Simulation summary

Q: What does r²SCAN give for the argon interstitial (Ar_i) in cubic TiSrO3?
A: The Bader charge of the Ar atom in charge state +2 is -0.02 e.